Simulation summary

With r2SCAN+SOC, we obtain for In2GaNSb2 [P3m1] an E_f of 0.11 eV atom⁻¹.
Calculations on rhombohedral Hf₃Si₃N₈ [R3̄m, #166] with hybrid DFT (HSE06) yield an E_f of -1.08 eV atom⁻¹.
With DFT-LDA, we obtain for tetragonal RbMgSb [P4/nmm, #129] an E_f of -0.63 eV atom⁻¹.
With hybrid DFT (HSE06), we obtain for matlockite (PbFCl) [P4/nmm, #129] an E_f of -1.85 eV atom⁻¹. Measurements on it find a formation enthalpy of -534.7 kJ/mol (298 K).
Calculations on trigonal HfPt₂Se₅Te [P3m1, #156] with r2SCAN+rVV10 (remark: doubtful: it includes the strain energy of another functional's geometry) yield an E_f of -0.79 eV atom⁻¹.
Calculations on orthorhombic GaAlPN [Pmm2, #25] with TM (remark: doubtful: the cell isn't fully relaxed) yield an E_f of -0.48 eV atom⁻¹.
Calculations on tetragonal Co₃CuAl₄ [P4/mmm, #123] with DFT-LDA (remark: doubtful: it includes the strain energy of another functional's geometry) yield an E_f of -0.55 eV atom⁻¹.
With BEEF-vdW, we obtain for trigonal TiAs₂O₆ClF [P3, #143] an E_f of -1.74 eV atom⁻¹.
Calculations on tetragonal TiCu₂Ag [P4mm, #99] with MACE-MPA-0 (machine-learned potential) yield an E_f of 0.03 eV atom⁻¹.
Calculations on Cs3RbBr3I [Amm2] with r2SCAN+D3(BJ)-ATM (remark: doubtful: it includes the strain energy of another functional's geometry) yield an E_f of -2.10 eV atom⁻¹.
With DFT (PBEsol), we obtain for Na2H2Cl3F [Pm] an E_f of -1.48 eV atom⁻¹.
Calculations on cubic MnFePtGa [F4̄3m, #216] with DFT (PBEsol) yield an E_f of -0.26 eV atom⁻¹.